We ran r²SCAN on a Ga atom (bonded to 4 O at 1.85 to 1.86 Å) in amorphous In-Ga-Zn oxide (In:Ga:Zn = 3:1:1) (defect-free, quenched sample 7) (remark: such values missed their lab check; a learned potential made the glass) and found that its ⁷¹Ga C_Q is -13.7 MHz and its η (EFG) is 0.77.
We ran r²SCAN on HSE06 geometries on the point defect Au<sub>Si</sub> in 4H-SiC (4H polytype, charge -2, spin 1/2, on the hexagonal site of Si, about Cs symmetry, nucleus: C with 4 Si at 1.87 to 1.90 Å, 4.79 Å from the atom with the most spin, mean of 4 alike) and found that its Voronoi spin population of the atom is 0.011 electrons.
When interstitial H in amorphous In-Ga-Sn oxide (In:Ga:Sn = 4:1:1) (155-atom sample no. 1, Fermi level at the conduction band minimum, against ½H2) is calculated with r²SCAN (remark: a learned potential made the glass; the activation energy is too high, to judge by measurements on In-Ga-Zn oxides), the combined formation (lowest) and long-range migration energy, E<sub>f</sub> + E<sub>b</sub>, in the +1 charge state is -0.26 eV.
When C on N's site next to Zn on Al's site in wurtzite AlN (P63mc) (charge 0, atom: Al with 3 N at 1.87 to 1.92 Å and 1 C at 1.94 Å, 1.9 Å from the defect) is calculated with HSE06 ΔSCF on r²SCAN geometries (remark: such values missed their lab check, which had only other elements; the ground state's spin is unsure), the ΔBE(Al 2p) vs. defect-free bulk is -0.32 eV.
We ran r²SCAN on N<sub>O</sub>-V<sub>O</sub> in alpha-Al<sub>2</sub>O<sub>3</sub> (spin state with total moment 1 μB for defect charge +2 and 0 μB for defect charge +1, metastable form of the defect at charge +1) and found that its mass-weighted atomic displacement between the relaxed +2 and +1 charge states is 1.59 amu^½ Å and its max. atomic displacement, +2/+1 is 0.15 Å.
When diffusion of the interstitial O along the coincidence interface of Pnma NiSi(010) with two sheets of graphene (4:21 coincidence cell, 12.6° rotation, graphene strained 2.4% and 1%) is calculated with RPBE+D4 (remark: the same calculation in r2SCAN missed its lab check; an idealized interface; some host atoms leave their sites in the lowest form), the point-defect segregation energy from bulk NiSi (negative if exothermic) is -3.79 eV.
We ran r²SCAN on an O atom (bonded to 2 In and 2 Zn; 2.87 Å from the defect) at an O vacancy holding one H (charge +1; as H on metal; the missing O was bonded to 4 Zn; nearest metals Zn at 1.9 Å, Zn at 1.9 Å, Zn at 2.4 Å, Zn at 3.1 Å and Zn at 3.2 Å) in amorphous indium zinc oxide with an atomic In:Zn ratio of 1:2 (remark: such values missed their lab check; a learned potential made the glass) and found that its nuclear quadrupole coupling constant C_Q of ¹⁷O is -2.09 MHz and its η (EFG) is 0.59.
We ran r²SCAN-D4//ωB97X-D3(BJ) on the reactant complex for gas-phase oxidative addition of SiH<sub>2</sub>Cl<sub>2</sub> to Mo(CH<sub>2</sub>CHCHCH<sub>2</sub>)<sub>2</sub> to give MoH(CH<sub>2</sub>CHCHCH<sub>2</sub>)<sub>2</sub>(SiHCl<sub>2</sub>) (in the S = 1 spin state) (remark: not checked against measurements) and found that its ΔH(298 K) relative to separated reactants is -8.1 kJ mol⁻¹.
We ran HSE06 on r²SCAN geometries on a Zn atom (bonded to 4 O; 3.75 Å from the defect) at an O vacancy (charge +2; the missing O was bonded to 4 Zn; nearest metals Zn at 2.5 Å, Zn at 2.6 Å, Zn at 2.6 Å, Zn at 2.9 Å and Zn at 3.0 Å) in a-In–Ga–Zn–O with cation ratio In:Ga:Zn = 5:1:6 (remark: such values missed their lab check; a learned potential made the glass) and found that its ⁶⁷Zn NMR quadrupolar coupling parameter C_Q is 23.6 MHz.
We ran r²SCAN ΔSCF on r²SCAN+rVV10 geometries on a Cl atom (in Cl5W; bonded to W, and to Hf of the surface) of reacted WCl6 (split into Cl5W (on Hf and O) and Cl (on Hf)) on hydroxylated monoclinic HfO2(-111), with 2.3 terminal OH and 2.3 bridging OH per nm² (coverage 0.76 per nm²) (remark: its lab check passed, but had no case like this; other products may be lower) and found that its E<sub>B</sub>(Cl 2p3/2) (adsorbate-free surface E<sub>vac</sub> = 0, calibrated to one experimental line) is 204.05 eV.
We ran HSE06 on r²SCAN geometries on an O atom (bonded to 1 In and 2 Ga; 3.68 Å from the defect) at an O vacancy (charge 0; the missing O was bonded to 3 In and 1 Ga; nearest metals Ga at 1.6 Å, In at 2.1 Å, In at 2.3 Å, In at 2.6 Å and In at 3.2 Å) in amorphous In-Ga oxide (In:Ga = 1:1) (remark: such values missed their lab check; a learned potential made the glass) and found that its nuclear quadrupole coupling constant C_Q of ¹⁷O is 5.89 MHz.
When the reaction Al(N(CH3)2)3* → Al(N(CH3)2)2* + N(CH3)2* on Al/Ni-terminated NiAl(110) precovered with 1.2 iPr-dad per nm² (1.64 nm² cell, iPr-dad: 1,4-diisopropyl-1,4-diazabutadiene) is calculated with harmonic transition-state theory on rev-vdW-DF2 (remark: this method missed its lab check on clean surfaces' barriers; any barrier to entering the layer is left out; may be too fast, as any rise to the separated fragments isn't counted), the log₁₀ of the reaction probability per gas-surface collision at 300 °C, without blocking by the layer is 0.0.
When an Al atom (in AlCl2; bonded to 2 Cl, and to 3 O of the surface) of the adsorbed product of the step O-H* + AlCl3 → O-AlCl2* + HCl on β-phase Ga<sub>2</sub>O<sub>3</sub> (010) facet with a hydroxyl layer of 5.8 terminally bound and 5.8 bridge-bonded OH per nm² (areal coverage of 0.73 per square nanometer) is calculated with r²SCAN ΔSCF on r²SCAN+rVV10 geometries (remark: its lab check passed, but had no case like this; its calibration, in a metal, may not carry over; the product may have lower forms), the E<sub>B</sub>(Al 2p3/2) (adsorbate-free surface E<sub>vac</sub> = 0, calibrated to one experimental line) is 79.83 eV.
When an O atom (bonded to 2 In and 2 Ga at 1.96 to 2.35 Å) in amorphous In-Ga oxide (In:Ga = 1:5) (defect-free, quenched sample 4) is calculated with HSE06 on r²SCAN geometries (remark: such values missed their lab check; a learned potential made the glass), the nuclear quadrupole coupling constant C_Q of ¹⁷O is 3.40 MHz.
We ran HISS on Mg<sub>Si</sub>-Si<sub>N</sub> in beta-Si<sub>3</sub>N<sub>4</sub> (at the N site with 3 Si neighbors (average distance 1.73 Å), spin moment 1 μB in the 0 charge state and 0 μB in the -1 charge state, with the -1 charge state in a metastable structure) and found that its mass-weighted atomic displacement between the relaxed 0 and -1 charge states is 1.73 amu^½ Å and its max. atomic displacement, 0/-1 is 0.25 Å.
When As on N's site next to Cd on Ga's site in wurtzite GaN (P63mc) (charge 0, spin 1/2, about Cs symmetry, nucleus: Ga with 3 N at 1.92 to 1.94 Å and 1 As at 2.28 Å, 2.28 Å from the atom with the most spin) is calculated with DD-PBE0 on HSE06 geometries, the ⁶⁹Ga quadrupole coupling constant is 17.2 MHz and the Voronoi spin population of the atom is 0.009 electrons.